Calculated properties

the surface step Ru(CH3)* + H* → Ru* + CH4* on the Ru(0001) surface was studied in rev-vdW-DF2 (remark: this method missed its lab check; only an estimate, as no saddle converged), where its ΔE‡ from the separately adsorbed reactants equals 0.83 eV. TaTe4 (tantalum tetratelluride) in P4/mcc, No. 124 (after r2SCAN structural relaxation) was studied in r2SCAN with spin–orbit coupling (remark: without dispersion, so weakly bound layers or chains may lie too far apart), where its average Fermi velocity equals 4.70 ×10⁵ m/s. Within PBE0-D3(BJ)/SMD//B3LYP-D4, the aqueous cleavage of the Sn-O bond of Sn(CH3)(OH)2-OSn(OH)2CH3 (a cluster model of a tin-oxo resist) by HF2⁻ with NH4⁺ (microsolvated by 3 additional H2O, c(preassociated etchant) = 1 mol/L, entering ligand first adds to the metal center) (remark: this method missed its lab check; includes the metal's uptake of water; the metal may hold too few waters; forms with a further bridge, which can be much lower, were left out) is found to have a relative Gibbs energy of the pre-reactive complex (25 °C, separated reactants as zero) of -5.1 kJ mol⁻¹, a ΔG‡(TS1) vs. separated reactants (Sn–F formation, 25 °C) of 6.1 kJ mol⁻¹, a G_rel of the 1st intermediate (intact bond, new metal-bound group other than H2O, T = 25 °C, referenced to separated reactants) of -32.8 kJ mol⁻¹, a G_rel(TS2) at 25 °C (Sn–F bond making, isolated reactants = 0) of 7.4 kJ mol⁻¹, a Gibbs energy of the 2nd intermediate with respect to the infinitely separated reactants at 25 °C (bond retained, new group other than water coordinated to the metal) of -27.5 kJ mol⁻¹ and a Gibbs free energy of TS3 (2 H transfers) relative to the separated reactants at 25 °C of -4.1 kJ mol⁻¹. Within r2SCAN-D4//ωB97X-D3(BJ), the gas-phase ligand exchange Zn(CH3)2 + AlCl3 → Zn(CH3)Cl + Al(CH3)Cl2 (remark: not checked against measurements) is found to have a Δ_rH(298 K) of -17.6 kJ mol⁻¹. the gas-phase electron-impact dissociative ionization IrCl3 + e⁻ → Cl⁺ + IrCl2 + 2e⁻ was studied in r2SCAN-D4//ωB97X-D3(BJ) (remark: not checked against measurements), where its E_th (thermochemical, 0 K) equals 15.76 eV. Within ωB97M-V/SMD//B3LYP-D4 with 12 explicit outer waters, the aqueous half-reaction [MoO2F4]²⁻ + H⁺ + e⁻ ⇌ [MoOF4(OH)]²⁻ (remark: the method's mean absolute error on like measurements is 0.19 V) is found to have an E⁰ vs. standard hydrogen electrode of 0.35 V. AlCl3 adsorbed on bare GaSb(110) (coverage 0.63 per nm², intact) was studied in HSE06-D3//r2SCAN+rVV10 (remark: the same calculation in r2SCAN+rVV10 missed its lab check), where its adsorption energy relative to ½ Al2Cl6 equals -1.39 eV. The reaction P=O + NH3 → P(NH2)-OH of one molecule with one P=O bond in PSG with a 1:8 P:Si atomic ratio (modeled as Si32P4O74) (one reacting P=O bond (1.45 Å, chosen for a low TS), attacked P center bonded to 4 O in all, the bond's O to 1 P) was studied in r2SCAN on r2SCAN+rVV10 geometries (remark: not checked against measurements; the glass is a bond-switching model; other bonds change too), where its energy of the pre-reaction complex relative to the gas-phase molecule and the bare glass equals -0.27 eV. Within HSE06 on r2SCAN geometries, an O atom (neighbours Ga at 1.84 Å (which has 4 O), Ga at 1.91 Å (3 O), Ga at 2.00 Å (5 O); 3.38 Å from the defect) at an O vacancy holding one H (charge 0; as H on metal; the missing O was bonded to 3 Ga; nearest metals Ga at 1.8 Å, Ga at 2.0 Å, Ga at 2.1 Å, Ga at 3.2 Å and Ga at 3.4 Å) in non-crystalline Ga-Zn oxide of metal composition Ga:Zn = 5:1 (remark: a learned potential made the glass; it may ionize in a larger cell; this form is never the stable one in HSE06) is found to have a s-like net spin within the atom's PAW radius of 0.009 electrons and a p component of the local spin magnetization in the PAW sphere of 0.045 electrons. Within r2SCAN+rVV10, orthorhombic antipolar Hf0.5Zr0.5O2 (space group No. 61, Pbca) containing gadolinium on 6.25% of its cation sites and charge-balancing oxygen vacancies on 1.56% of its O sites (coherent with the (001) plane of the polar phase at +1% biaxial strain, in its own most stable orientation, one SQS supercell (Hf15Zr15Gd2O63)) is found to have an average Bader charge of Gd of 2.19 e, an average Bader charge of Hf of 2.73 e, an average Bader charge of Zr of 2.68 e and an average Bader charge of O of -1.36 e. An O atom (bonded to 1 In, 1 Ga and 1 Zn; 3.58 Å from the defect) at interstitial H (charge +1; as a hydroxyl; nearest metals Zn at 2.4 Å, Zn at 2.5 Å, In at 2.6 Å, Zn at 2.7 Å and Zn at 3.0 Å) in amorphous mixed oxide of indium, gallium and zinc in the atomic proportions 1:3:2 was studied in LAK on r2SCAN geometries (remark: such values missed their lab check; a learned potential made the glass), where its ¹⁷O quadrupole coupling C_Q (eQV_zz/h) equals 3.81 MHz. Within transition-state theory on CCSD(T)//PBE0-D3(BJ), the gas-phase reaction TaEt5 + NH3 → TaEt4(NH2) + C2H6 (remark: not checked against measurements; the barrier from the reactants' complex may be much higher) is found to have a log10(k′/s⁻¹), with k′ the pseudo-first-order rate constant at 100 Pa co-reactant and 200 °C of -2.3, a log10(k′/s⁻¹), with k′ the pseudo-first-order rate constant at 100 Pa co-reactant and 300 °C of -1.5 and a log10(k′/s⁻¹), with k′ the pseudo-first-order rate constant at 100 Pa co-reactant and 400 °C of -0.9. P on N's site next to interstitial F in wurtzite GaN in P63mc (charge +3, atom: Ga with 2 N at 1.83 to 1.85 Å and 1 P at 2.15 Å, 2.2 Å from the defect) was studied in r2SCAN ΔSCF (remark: such values missed their lab check, which had only other elements), where its Ga 2p core-level shift relative to the perfect crystal equals 1.70 eV, its Ga 2p initial-state CLS vs. defect-free bulk equals 2.10 eV and its final-state term of the Ga 2p CLS (referenced to the defect-free bulk) equals -0.40 eV. Within DFT-LDA, (Li, Sc)-codoped ZnO in the rocksalt structure (25% and 25% of cation sites, respectively) (stress-free, Zn24Li12Sc12O48 SQS supercell, one configuration) (remark: not checked against measurements) is found to have an a-axis lattice constant of 4.228 angstrom. Within transition-state theory on optB88-vdW//r2SCAN+rVV10, tricarbonyl(trimethylenemethane)ruthenium adsorbed on a full inhibitor layer of 3-hexyne (bound by hexyne + H* → C6H11*; 2.7 per nm²) on amorphous MoO3 with 4.1 OH/nm² (model of the native oxide on Mo) (supercell area of 1.46 nm²) (remark: not checked against measurements; one patch of a glass that a learned potential made; with estimated vibrations) is found to have a decadic logarithm of the molecular desorption rate constant in s⁻¹ at 150 °C of 10.5, a decadic logarithm of the molecular desorption rate constant in s⁻¹ at 250 °C of 11.8 and a decadic logarithm of the molecular desorption rate constant in s⁻¹ at 350 °C of 12.7. Within DFT (r2SCAN), platinum solute at the Σ9 (114)[1-10] coincidence-site-lattice symmetric tilt boundary in bcc molybdenum (most favorable segregation site, 1 solute per 0.84 nm²) is found to have a minimum Pt-Mo distance from the solute of 2.56 angstrom, a Bader charge of the Pt solute of -1.55 e and a Pt solute Voronoi volume of 15.2 Å³. antipolar orthorhombic (Pbca) Hf0.5Zr0.5O2 with Sm on 12.5% of the cation sites and compensating vacancies on 3.12% of the O sites (stress-free, one quasi-random Hf14Zr14Sm4O62 cell) was studied in DFT-LDA (remark: not checked against measurements; the polar phase is strongly distorted), where its energy difference from the polar Pca2_1 phase, E − E(Pca2_1) equals 3.2 meV per formula unit. Within RPBE//rev-vdW-DF2, a CH3 adlayer on the Al-terminated γ-TiAl(110) surface (A = 1.37 nm²) (remark: not checked against measurements; the surface itself rearranges; at best metastable in rev-vdW-DF2; may be far too high, as forms that rebuild the surface were set aside) is found to have an integral adsorption energy per adsorbate at 12.4 nm⁻² (negative if bound) of -1.07 eV. gas-phase CoOCl2 fragmenting into CoOCl and atomic chlorine was studied in B2GP-PLYP-D3(BJ)//ωB97X-D3(BJ) (remark: not checked against measurements; the double hybrid and the other functionals disagree), where its bond dissociation energy D_0 equals 0.80 eV. CO2 adsorbed on bare bixbyite In2O3(111) (coverage 0.56 per nm², intact) was studied in r2SCAN+rVV10, where its adsorbate binding energy E_b (more negative = stronger binding) equals -0.82 eV. Within DD-RSH-CAM, Nb incorporated on the Si sublattice in 4H-carborundum (site 2a, first coordination shell 4 × C, average site–C distance 1.88 Å) is found to have an emission FWHM at 300 K for hole capture in charge state 0 of 0.43 eV. the gas-phase reaction Hf(NH2)2(NMe2)2 → Hf(NH2)(NMe2)2 + NH2 was studied in a collision-limit estimate on ωB97M(2)//PBE0-D3(BJ) (remark: not checked against measurements), where its log10 of an upper bound on the high-pressure rate constant in s⁻¹ at 200 °C equals -30.9, its log10 of an upper bound on the high-pressure rate constant in s⁻¹ at 300 °C equals -22.5 and its log10 of an upper bound on the high-pressure rate constant in s⁻¹ at 400 °C equals -16.5. Within DFT (r2SCAN), an O vacancy with added H near the interface of amorphous Al2O3 on amorphous InGa3Zn2O8 (1.2 Å into the amorphous Al2O3 from interface 1) (remark: one site in one model; not checked against measurements) is found to have an energy gain on capture of a free H atom (positive if bound) without change of the charge state 0 of 1.50 eV. Within B2GP-PLYP-D3(BJ)//ωB97X-D3(BJ), gaseous GeCl3(Me-amd) (name: trichloro(N,N'-dimethylacetamidinato)germane) (remark: not checked against measurements) is found to have an ionization energy without geometry relaxation of 8.88 eV, an adiabatic ionization energy (AIE) of 8.43 eV, an adiabatic electron affinity (EA_a) of 1.12 eV and a vertical detachment energy of the anion of 2.78 eV.